Calculated properties

| Crystal | Case | Functional | Remark | Enthalpy change from the free reactants at 298 K [kJ mol⁻¹] |
|---|---|---|---|---|
| exit-channel complex of the protolysis Si(OCH3)2(OH)2(g) + H2O(g) → Si(OCH3)(OH)3(g) + CH3OH(g) | S = 0 | r2SCAN-D4//ωB97X-D3(BJ) | not checked against measurements | -34.2 |